| compound | system | functional | remark | result |
|---|---|---|---|---|
| amorphous SiO$_2$ with 4.1 OH/nm² | reaction O-H* + Ta(NMe2)5 → O-Ta(NMe2)4* + HNMe2 (Ta(NMe2)5 = pentakis(dimethylamido)tantalum) at a full inhibitor layer of (dimethylamino)trimethylsilane (bound by SiMe3(NMe2) + H* → SiC3H9* + C2H7N; 2.8 per nm²), simulation cell cross-section 1.45 nm² | r²SCAN+rVV10 | one patch of a glass that a learned potential made; the slab has a lower form | q$_B$(reacting O, TS) from Bader charge analysis -1.58 e; q$_B$(reacting H, TS) from Bader charge analysis 0.41 e; q$_B$(reacting Ta, TS) from Bader charge analysis 2.65 e; q$_B$(reacting N, TS) from Bader charge analysis -1.12 e |
| amorphous HfO$_2$ with 6.7 OH/nm² | reaction [C4H11O3P]* + Ru(tmm)(CO)3 → [C4H11O3P]Ru(tmm)(CO)2* + CO (Ru(tmm)(CO)3 = tricarbonyl(trimethylenemethane)ruthenium) at a full inhibitor layer of butylphosphonic acid (bound by BuPO3H2 + OH* → PC4H10O3* + H2O; 3.3 per nm²), simulation cell cross-section 1.19 nm² | r²SCAN+rVV10 | one patch of a glass that a learned potential made | q$_B$(reacting O, TS) from Bader charge analysis -1.47 e; q$_B$(reacting Ru, TS) from Bader charge analysis 0.88 e; q$_B$(reacting C, TS) from Bader charge analysis 1.16 e |
| amorphous Si3N4 with 4.3 NH2 and 4.3 NH per nm² | reaction [C5H7O2]* + Mo(CO)6 → [C5H7O2]Mo(CO)5* + CO at a full inhibitor layer of acetylacetone (enol) (bound by Hacac + NH2* → C5H7O2* + NH3; 3.4 per nm²), less one molecule per cell,, 1.16 nm² cell | r²SCAN+rVV10 | an unconfirmed saddle; one patch of a glass that a learned potential made; the slab has a lower form | q$_B$(reacting O, TS) from Bader charge analysis -1.21 e; q$_B$(reacting Mo, TS) from Bader charge analysis 1.50 e; q$_B$(reacting C, TS) from Bader charge analysis 1.12 e |
| amorphous Al2O3 with 7.2 OH per nm² | reaction O-H* + MoCp2H2 → O-MoH2(C5H5)* + CpH (MoCp2H2 = bis(cyclopentadienyl)dihydridomolybdenum) at a full inhibitor layer of bis(dimethylamino)dimethylsilane (bound by SiMe2(NMe2)2 + H* → SiC4H12N* + C2H7N; 1.8 per nm²), less one molecule per cell,, 1.11 nm² cell | r²SCAN+rVV10 | one patch of a glass that a learned potential made; the slab has a lower form | q$_B$(reacting O, TS) from Bader charge analysis -1.37 e; q$_B$(reacting H, TS) from Bader charge analysis 0.38 e; q$_B$(reacting Mo, TS) from Bader charge analysis 1.60 e; q$_B$(reacting C, TS) from Bader charge analysis -0.16 e |
| hydroxylated m-ZrO$_2$($\bar{1}$11) (4.5 bridging OH nm⁻²) | reaction O-H* + (O)2Zr(C5H5)(NMe2)* → (O)3Zr(C5H5)* + HNMe2 (later ligand exchange; following O-H* + ZrCp(NMe2)3 → O-Zr(C5H5)(NMe2)2* + HNMe2 and then O-H* + O-Zr(C5H5)(NMe2)2* → (O)2Zr(C5H5)(NMe2)* + HNMe2; the grafted Zr is bonded to three O of the surface), periodic surface cell, 1.33 nm² | r²SCAN+rVV10 | - | net charge of the reacting O atom from Bader analysis of the transition state -1.28 e; net charge of the reacting H atom from Bader analysis of the transition state 0.55 e; net charge of the reacting N atom from Bader analysis of the transition state -1.20 e |
| amorphous Ta$_2$O$_5$ with 4.7 OH/nm² | reaction O-H* + Mo(NtBu)2(NMe2)2 → O-Mo(NtBu)(NHtBu)(NMe2)2* (Mo(NtBu)2(NMe2)2 = bis(tert-butylimido)bis(dimethylamido)molybdenum), simulation cell cross-section 1.27 nm² | r²SCAN+rVV10 | crowded by its periodic images; one patch of a glass that a learned potential made; the slab has a lower form | q$_B$(reacting O, TS) from Bader charge analysis -1.18 e; q$_B$(reacting H, TS) from Bader charge analysis 0.60 e; q$_B$(reacting Mo, TS) from Bader charge analysis 2.28 e; q$_B$(reacting N, TS) from Bader charge analysis -1.24 e |
| amorphous TiO2 with 4.1 OH per nm² | reaction O-H* + Ru(EtCp)(dmpd) → O-Ru(dmpd)* + EtCpH (Ru(EtCp)(dmpd) = (2,4-dimethylpentadienyl)(ethylcyclopentadienyl)ruthenium), 1.46 nm² cell | r²SCAN+rVV10 | one patch of a glass that a learned potential made | q$_B$(reacting O, TS) from Bader charge analysis -0.99 e; q$_B$(reacting H, TS) from Bader charge analysis 0.13 e; q$_B$(reacting Ru, TS) from Bader charge analysis 0.83 e |
| OH-terminated a-WO$_3$ (4.1 OH/nm²) as a model for tungsten native oxide | reaction O-H* + Ru(EtCp)(NC4H4) → O-Ru(EtCp)* + pyrrole (Ru(EtCp)(NC4H4) = (ethylcyclopentadienyl)(pyrrolyl)ruthenium), simulation cell cross-section 1.46 nm² | r²SCAN+rVV10 | one patch of a glass that a learned potential made | q$_B$(reacting O, TS) from Bader charge analysis -0.94 e; q$_B$(reacting H, TS) from Bader charge analysis 0.54 e; q$_B$(reacting Ru, TS) from Bader charge analysis 0.77 e; q$_B$(reacting N, TS) from Bader charge analysis -1.30 e |